compound  space group  method  remark  result
AlAuTe  C2/m, no. 12  r2SCAN+rVV10  -  one-dimensional r.m.s. amplitude of vibration of gold atoms at 298 K 0.115 Å; one-dimensional r.m.s. amplitude of vibration of aluminum atoms at 298 K 0.115 Å; one-dimensional r.m.s. amplitude of vibration of tellurium atoms at 298 K 0.113 Å
PtGeSe  Pca21, no. 29  r2SCAN  signs depend on the cell's orientation  EO coefficient r23 -0.92 pm/V; EO coefficient r33 -0.72 pm/V; EO coefficient r51 0.44 pm/V; EO coefficient r13 0.23 pm/V; EO coefficient r42 -0.22 pm/V